DFT results

C17H14N2O (P-1) / r²SCAN+rVV10 / calculated bandgap energy: 2.76 eV
Y6OsI10 (P-1) / HSE06 / calculated bandgap energy: 0.68 eV
SrEuF4 (P4/mmm) / HSE06 / calculated bandgap energy: 2.59 eV
Fr2SnSeS2 (C2/m) / r²SCAN+rVV10 / calculated bandgap energy: 2.36 eV